Calculated properties

Q: What does r²SCAN give for Y11Pt4Al9 (Cmmm, No. 65)?
A: The electric field gradient Vzz at Pt is 40.8 ×10²¹ V/m² and the EFG asymmetry (Pt) is 0.55.

Task: estimate the r2SCAN+rVV10 result for Nb3S4(11-20) on NbP(001) (remark: the work of separation and contact potential missed their lab checks).
Answer: work of separation 0.96 J m⁻² and contact potential difference (CPD) 0.17 eV

Task: estimate the r2SCAN shifted to the HSE06 gap result for Na2Li2IrO4 (C2/m).
Answer: optical absorption coefficient for vertical transitions at a wavelength of 589 nm 26 per μm

Q: What does r²SCAN give for Ti5NbBi2 (P-4m2, No. 115)?
A: The Curie point Tc is 243 K, the mean-field transition temperature TMF is 311 K, the paramagnetic Curie temperature θp is 308 K, the spin-wave stiffness constant D is 381 meV Å² and the exchange stiffness A is 4.6 pJ/m.

Q: What does r²SCAN give for TaNiPdPt (I-4m2, No. 119)?
A: The electric field gradient Vzz at Pt is -1.27 ×10²¹ V/m² and the EFG asymmetry (Pt) is 0.00.

Q: What does r²SCAN give for Ba6AgAu2P (R3)?
A: The plasma frequency ωp is 0.98 eV, the root-mean-square Fermi velocity is 1.90 ×10⁵ m/s, the ρ·λ is 103 ×10⁻¹⁶ Ω m², the ωp,min is 0.87 eV, the max. plasma freq. is 1.18 eV and the ρλ product along the best axis is 73.5 ×10⁻¹⁶ Ω m².

Q: What does r²SCAN give for Rh2NiSn (Fm-3m, No. 225)?
A: The magnetic moment is 0.00 μB per atom.
Experimentally, it has a saturation moment per atom of 0.15 μB (L2_1 Heusler, 4.2 K, in 66 kOe field).

Q: What does HSE give for a Mo_In center in O0.5714In0.1429Ga0.1429Zn0.1429 glass (remark: this method missed its lab check; a learned potential made the glass; only 2 of 6 sites gave a value)?
A: The standard deviation of the vertical +3 → +2 trap level above the valence band edge, taken over sites is 0.18 eV.